Calculated properties

| Compound | Space group | System | Method | Remark | Result |
|---|---|---|---|---|---|
| Sn on free-standing 1L h-BN with a V_B whose 3 under-coordinated rim atoms are replaced by O | - | - | rev-vdW-DF2 on r2SCAN+rVV10 geometries | the same calculation in r2SCAN+rVV10 missed its lab check | binding energy (at its deepest site, against the free atom, positive if bound) 0.55 eV; energy relative to the free atom (at the transition state for passing through) 4.06 eV; energy relative to an adatom on the pristine sheet (at its deepest site) -0.03 eV; energy relative to an adatom on the pristine sheet (at the transition state for passing through) 4.58 eV |
| Cu | Fm-3m | F_Cu + N_i defect complex, 108-site supercell, pair distance 3.21 Å, no shared host neighbors, N coordinated to 6 Cu | RPBE on rescaled r2SCAN geometries | not checked against measurements | binding energy (positive if they attract) 0.247 eV |
| Ir/1H-WSe2 free-standing monolayer with one Se2 double vacancy, both Se atoms of a column removed (one Ir atom) | - | - | HSE06+rVV10 on r2SCAN+rVV10 geometries | the same calculation in r2SCAN+rVV10 missed its lab check | binding energy (at its deepest site, against the free atom, positive if bound) 5.37 eV; energy relative to the free atom (at the transition state for passing through) -4.53 eV; energy relative to an adatom on the pristine sheet (at its deepest site) -2.87 eV; energy relative to an adatom on the pristine sheet (at the transition state for passing through) -2.03 eV |
| Al | Fm-3m | pair of substitutional titanium atoms on the Al sublattice, supercell of 108 sites, pair distance 4.96 Å, ideal sites 4.88 Å apart, 2 shared host neighbours | RPBE on rescaled r2SCAN geometries | the same calculation in r2SCAN missed its lab check on indium's pairs in Cu and Ag; takes r2SCAN's k-mesh correction, which is too large for this functional | binding energy (positive if they attract) 0.008 eV |